Formula, System, Functional, Remark, "lg(r_net / s⁻¹) per site, competing pathways excluded, T = 150 °C", "lg(r_net / s⁻¹) per site, competing pathways excluded, T = 250 °C", "lg(r_net / s⁻¹) per site, competing pathways excluded, T = 350 °C"
a-HfO2 with a surface OH coverage of 6.7 per nm², "reaction O-H* + HfCp(NMe2)3 → O-Hf(C5H5)(NMe2)2* + HNMe2 (HfCp(NMe2)3 = (cyclopentadienyl)tris(dimethylamido)hafnium) at a full inhibitor layer of trimethoxy(phenyl)silane (bound by SiPh(OMe)3 + H* → SiC8H11O2* + CH4O; 2.5 per nm²), 1.19 nm² surface unit cell, gas-phase pressure of 10 Pa", transition-state theory on optB88-vdW//r2SCAN+rVV10, "not checked against measurements; a structure isn't fully relaxed; from a constrained structure, not a true saddle; one patch of a glass that a learned potential made; the final products' energy is unknown; with estimated vibrations", -68.5, -56.8, -48.8